compound, case, theory, remark, result
a-InGaZnO (In:Ga:Zn = 1:3:6), "O atom (bonded to 1 Ga and 3 Zn; 2.98 Å from the defect) at an O vacancy (charge 0; the missing O was bonded to 4 Zn; nearest metals Zn at 1.6 Å, Zn at 1.7 Å, Zn at 1.8 Å, Zn at 1.9 Å and Zn at 2.7 Å)", LAK on r2SCAN geometries, such values missed their lab check; a learned potential made the glass, quadrupole coupling C_Q of ¹⁷O 2.67 MHz
oxygen atom at a regular site near the amorphous Al2O3/amorphous InGaZnO4 interface, "1.5 Å into the amorphous InGaZnO4 from interface 1, total charge +1, reaction: O-H → H on another O, sought towards the channel's middle", r2SCAN + harmonic transition-state theory, one path at one site in one model; only H's modes are counted; no tunnelling; not checked against measurements, "kinetic isotope effect on the forward rate, hydrogen over deuterium (at 125 °C) 3.7; kinetic isotope effect on the forward rate, hydrogen over deuterium (at 400 °C) 2.4; kinetic isotope effect on the reverse rate, hydrogen over deuterium (at 125 °C) 3.7; kinetic isotope effect on the reverse rate, hydrogen over deuterium (at 400 °C) 2.4"